compound & case & theory & remark & intensity-weighted mean harmonic frequency [cm^-1] \\
\hline
low-cristobalite SiO2(101) (single-silanol coverage: 4.9 nm⁻²) & band of the bend of CH bonded to two C and Hf (mixed with the C-C stretch of CH bonded to two C and Hf; the 4th highest in wavenumber of 6 such; 4 modes per cell) at the reacting site before the step O-Hf(C5H5)2Cl* + H2O → O-Hf(C5H5)2(OH)* + HCl (earlier: HfCp2Cl2 binds at O-H and loses Cl as HCl), 1.6 nm² supercell & PBEsol & such values missed their lab check in r2SCAN+rVV10 & 1010 \\